Computed values

With PET-OMAD-S (machine-learned potential), we obtain for Ca1 Li4 N2 (I4_1/amd) a lowest zone-centre optic mode frequency (negative when imaginary) of 99.36 cm⁻¹, a lattice thermal conductivity at 300 K, averaged over x, y and z of 6.037 W/m-K, a κL perpendicular to c at 300 K of 7.422 W/m-K, a c-axis lattice thermal conductivity at 300 K of 3.266 W/m-K and an isotropic average of the lattice thermal conductivity tensor at 300 K in the absence of isotopic disorder of 6.173 W/m-K.
As measured, unstrained Al1 Co1 Mn2 (inverse Heusler, F-43m) has a saturation moment per atom of 0.487 μB (arc-melted). With PBEsol, we obtain for Al1 Co1 Mn2 (F-43m) (+3% [110]/[001] shear strain) (remark: doubtful) a magnetic moment of 0.50 μB per atom.
With PBEsol, we obtain for Br6 In1 Rb2 Sc1 (R-3) an εs of 12.9.
Calculations on Fe6 Ge2 Si1 (P-62m) with MACE-MPA-0 (machine-learned potential) yield a lowest zone-centre optic mode frequency (negative when imaginary) of 70.91 cm⁻¹.
Calculations on Pd4 Ru1 Ti3 (P4/mmm) with PBEsol+SOC yield an electronic DOS in a window of about ±0.2 eV centered on the Fermi energy of 0.566 states/eV per atom.
Calculations on InGaAl2N4 (P-42m) with PET-MAD-S 1.6 (machine-learned potential) yield a cell volume per atom of 11.8 A^3/atom.
Calculations on Ag1 Li2 P1 S2 Se2 (Fmm2) with PBEsol yield a mean clamped-ion dielectric constant of 6.355 and a mean long-wavelength refractive index of 2.521.
With MS2, we obtain for Cs3RbAu2HCl (Pm) (remark: doubtful: it includes the strain energy of another functional's geometry) an excess enthalpy over a mechanical mixture of P2/m Cs4Au2HCl and P2/m Rb4Au2HCl of 4.680 meV atom⁻¹.
With r2SCAN, we obtain for Cl6 Cs2 Na1 Rh1 (Fm-3m) a lattice thermal conductivity at 300 K, averaged over x, y and z of 0.835 W/m-K and an isotropic average of the lattice thermal conductivity tensor at 300 K in the absence of isotopic disorder of 0.837 W/m-K.
Calculations on Ti5Ir (P4/mmm) with BEEF-vdW yield an E_f of -0.31 eV atom⁻¹.
With LDA, we obtain for Ca5 Se4 Te1 (I4/m) (remark: doubtful) a CBM effective mass of 0.40 m_0.
With HISS, we obtain for Bi1 Ca1 O3 (R3) (at 15 GPa) a calculated band-gap energy of 4.02 eV.
Calculations on Ni2 Pd1 Pt1 Si2 (P3m1) with AM05 (remark: doubtful: it relaxed to a cell whose proportions differ from the given one's by over 8%) yield an electronic DOS in a window of about ±0.2 eV centered on the Fermi energy of 0.500 states/eV per atom.
With PBEsol+SOC, we obtain for Al1 Mn2 Mo1 (Fm-3m) (-3% (001) biaxial strain) an electronic DOS in a window of about ±0.2 eV centered on the Fermi energy of 0.907 states/eV per atom, a maximum atom-resolved spin moment of 0.760 μ_B and a max. abs. orbital moment on a single atom of 0.020 μ_B.
With PBEsol+U, we obtain for As1 Ca1 Na1 O4 (I-4) a mean clamped-ion dielectric constant of 2.521, a mean long-wavelength refractive index of 1.588 and a birefringence n∥ − n⊥ relative to the optic axis of 0.069.
With PBEsol, we obtain for As2 Mg1 O6 (P-31m) a CBM effective mass of 0.35 m_0.
With PET-OMat-S (machine-learned potential), we obtain for Cu2Ag (P4/nmm) (remark: without LO-TO splitting) a highest Γ-point phonon frequency of 220 cm⁻¹.
Calculations on Cd2 S1 Se1 (R3m) with r2SCAN yield a lowest zone-centre optic mode frequency (negative when imaginary) of 37.20 cm⁻¹, a lattice thermal conductivity at 300 K, averaged over x, y and z of 9.214 W/m-K, a κL perpendicular to c at 300 K of 8.827 W/m-K, a c-axis lattice thermal conductivity at 300 K of 9.986 W/m-K and an isotropic average of the lattice thermal conductivity tensor at 300 K in the absence of isotopic disorder of 9.505 W/m-K.
With r2SCAN+D3(BJ), we obtain for S1 Se7 Ti2 Zr2 (Cm) a calculated density of 5.114 g/cc, a mean nearest-neighbour (NN) spacing of 2.545 angstrom, a cell parameter a of 12.13 angstrom, a b-axis length of 7.302 angstrom, a length of lattice vector c of 8.757 angstrom and an interaxial angle β in the conventional cell of 133.7 deg.
Calculations on Al4 C2 Mn1 V3 Y2 (Fmmm) with r2SCAN+rVV10 (remark: not the ground state) yield an E_f of -0.41 eV atom⁻¹.
Calculations on Ca4 S6 Sc1 Y1 (C2/m) with WC (remark: doubtful: it includes the strain energy of another functional's geometry) yield an E_f of -2.27 eV atom⁻¹.
With r2SCAN, we obtain for Br2 Ca1 N2 Sr3 (R-3m) a mean clamped-ion dielectric constant of 4.784 and a mean long-wavelength refractive index of 2.187.
With r2SCAN, we obtain for C1 Si2 Sn3 (Imm2) a cell volume per atom of 24.3 A^3/atom.
Calculations on As2 Rh2 Sr1 (I4/mmm) (ε_[001] = +1.2%, uniaxial) with HSE06 yield a calculated band-gap energy of 0.00 eV.